Within PBEsol, ZrO₂ in the tetragonal P42/nmc phase with 12.5% lanthanum and 12.5% tantalum substitution on the cation sublattice (zero external stress, random alloy modelled by one Zr₂₄La₄Ta₄O₆₄ SQS) (remark: not checked against measurements) is found to have a calculated band-gap energy (counting any defect levels) of 3.7 eV.
Al₀.₇₅Sc₀.₂₅N:Y (8.33 cat%), layered hexagonal structure with the layers fixed flat (+3% biaxial strain relative to the wurtzite phase's (0001) plane, one Al₃₂Sc₁₂Y₄N₄₈ SQS cell) was studied in LDA (remark: the same calculation in HSE06 missed its lab check), where its calculated band-gap energy (counting any defect levels) equals 1.4 eV.
Within HSE06 on r2SCAN+rVV10 geometries, polar orthorhombic HfO₂ (space group 29) with cation-site Ca at 3.12% and compensating O vacancies on 1.56% of the O sublattice (Hf₃₁CaO₆₃ SQS supercell, one configuration, matched to the polar phase's (111) plane at +3% biaxial strain, own lowest-energy orientation) (remark: not checked against measurements) is found to have a calculated band-gap energy (counting any defect levels) of 5.3 eV.
Within HSE06 on r2SCAN+rVV10 geometries, Ba4Hf3O10 (space group I4/mmm) is found to have a calculated band-gap energy of 5.2 eV.
Within LDA, the perovskite compound SrTiO₃ (coherent (111) epilayer on LaNiO₃ substrate, SG C2/m) (remark: not checked against measurements) is found to have a calculated band-gap energy of 2.0 eV.
Within r2SCAN+rVV10, monoclinic (P21/c) Hf0.25Zr0.75O2 with Y on 12.5% of the cation sites and compensating vacancies on 3.12% of the O sites (stress-free, one quasi-random Zr21Hf7Y4O62 cell) (remark: not checked against measurements) is found to have a calculated band-gap energy (counting any defect levels) of 4.0 eV.
Within HSE06 on r2SCAN+rVV10 geometries, polar orthorhombic ZrO₂ (space group 29) with cation-site In at 6.25% and compensating O vacancies on 1.56% of the O sublattice (zero external stress, random alloy modelled by one Zr₃₀In₂O₆₃ SQS) (remark: not checked against measurements) is found to have a calculated band-gap energy (counting any defect levels) of 5.0 eV.
Within HSE06 on r2SCAN+rVV10 geometries, the α-PbO₂ phase of TiO₂ with 1 Ga substituting for Ti and 1 Cl for O per 8-formula-unit cell (lowest-energy config. found, stress σ = 0, s.g. P1) (remark: not checked against measurements; the α-PbO2-type cell's phonons weren't tested) is found to have a calculated band-gap energy of 4.0 eV.
Within r2SCAN, Hf₀.₅Zr₀.₅O₂ in the tetragonal P42/nmc phase with 12.5% aluminum and 6.25% tungsten substitution on the cation sublattice (zero external stress, random alloy modelled by one Hf₁₃Zr₁₃Al₄W₂O₆₄ SQS) (remark: not checked against measurements; the tetragonal cell is distorted, and is tetragonal only on average) is found to have a calculated band-gap energy (counting any defect levels) of 3.3 eV.
Within PBEsol, the perovskite compound SrTiO₃ ((001) epitaxial film at a biaxial misfit strain of -1%, I4cm phase) (remark: not checked against measurements) is found to have a calculated band-gap energy of 2.1 eV.
anatase TiO₂:Pb,H (1 Pb replacing Ti, 2 interstitial H, 8-formula-unit cell) (lowest-energy config. found, stress σ = 0, s.g. P2) was studied in PBEsol (remark: not checked against measurements), where its calculated band-gap energy equals 1.8 eV.
Within HSE06 on r2SCAN+rVV10 geometries, layered hexagonal (held flat) GaN with Dy on 16.7% of the cation sites (stress-free, one quasi-random Ga40Dy8N48 cell) (remark: this method missed its lab check; 4f levels left out) is found to have a calculated band-gap energy (counting any defect levels) of 2.3 eV.
Within PBEsol, wz-Al₀.₇₅Sc₀.₂₅N with a cation-site Y concentration of 2.08% (zero external stress, random alloy modelled by one Al₃₅Sc₁₂YN₄₈ SQS) (remark: the same calculation in HSE06 missed its lab check) is found to have a calculated band-gap energy (counting any defect levels) of 3.4 eV.
orthorhombic antipolar HfO₂ (space group No. 61, Pbca) containing lead on 9.38% of its cation sites and charge-balancing oxygen vacancies on 4.69% of its O sites (zero external stress, random alloy modelled by one Hf₂₉Pb₃O₆₁ SQS) was studied in LDA (remark: not checked against measurements), where its calculated band-gap energy (counting any defect levels) equals 2.6 eV.
layered hexagonal (held flat) AlN with In on 8.33% of the cation sites (clamped to the wurtzite phase's (0001) plane at +2% biaxial strain, one quasi-random Al44In4N48 cell) was studied in PBEsol (remark: the same calculation in HSE06 missed its lab check), where its calculated band-gap energy (counting any defect levels) equals 2.8 eV.
Ti-doped polar orthorhombic Hf₀.₅Zr₀.₅O₂ (Pca2₁) with Ti on 18.8% of cation sites (at zero stress, one Hf₁₃Zr₁₃Ti₆O₆₄ SQS realization, spatially uniform switching, roles of polar and spacer layers exchanged) was studied in HSE06 on r2SCAN+rVV10 geometries, where its calculated band-gap energy (at the transition state) equals 4.9 eV.
Within PBEsol, rutile TiO₂ (coherent (001) epilayer on WO₂ substrate, SG I4̄) (remark: not checked against measurements) is found to have a calculated band-gap energy of 2.5 eV.
t-phase HfO₂ (P42/nmc) doped with 3.12% La (cation-site basis) and 1.56% F (anion-site basis) (zero external stress, random alloy modelled by one Hf₃₁LaO₆₃F SQS) was studied in HSE06 on r2SCAN+rVV10 geometries (remark: not checked against measurements), where its calculated band-gap energy (counting any defect levels) equals 6.2 eV.
Within HSE06, monoclinic Hf₀.₂₅Zr₀.₇₅O₂, space group P21/c, doped with barium (6.25% of cation sites) and containing 3.12% compensating oxygen vacancies (zero external stress, random alloy modelled by one Zr₂₃Hf₇Ba₂O₆₂ SQS) (remark: not checked against measurements) is found to have a calculated band-gap energy (counting any defect levels) of 5.3 eV.
Within LDA, t-Hf₀.₅Zr₀.₅O₂:Sc (P42/nmc) with 6.25% Sc on the cation sublattice and 1.56% charge-compensating V_O on the O sublattice (Hf₁₅Zr₁₅Sc₂O₆₃ SQS supercell, one configuration, matched to the polar phase's (001) plane at -3% biaxial strain, own lowest-energy orientation) (remark: not checked against measurements) is found to have a calculated band-gap energy (counting any defect levels) of 3.9 eV.
Within r2SCAN+rVV10, a superlattice built from repeated rutile TiO₂/HfO₂ (100) bilayers (alternating blocks of 3 and 1 cation layers, unstressed cell, SG P2) (remark: not checked against measurements) is found to have a calculated band-gap energy of 2.5 eV.
Within HSE06 on r2SCAN+rVV10 geometries, the P21/c monoclinic phase of Hf₀.₅Zr₀.₅O₂ with Sc dopants on 3.12% of cation sites and Ta co-dopants on 3.12% (zero external stress, random alloy modelled by one Hf₁₅Zr₁₅ScTaO₆₄ SQS) (remark: not checked against measurements) is found to have a calculated band-gap energy (counting any defect levels) of 5.2 eV.
Within r2SCAN+rVV10, P42/nmc-phase Hf₀.₅Zr₀.₅O₂ with 12.5% Y and 6.25% Ge cation substitution, compensated by vacancies on 3.12% of the O sites (zero external stress, random alloy modelled by one Hf₁₃Zr₁₃Y₄Ge₂O₆₂ SQS) (remark: not checked against measurements) is found to have a calculated band-gap energy (counting any defect levels) of 4.3 eV.
Within HSE06, La,Ce-codoped m-HfO₂ (P21/c), 6.25% La and 3.12% Ce per cation site, compensating V_O on 1.56% of O sites (zero external stress, random alloy modelled by one Hf₂₉La₂CeO₆₃ SQS) (remark: not checked against measurements) is found to have a calculated band-gap energy (counting any defect levels) of 3.7 eV.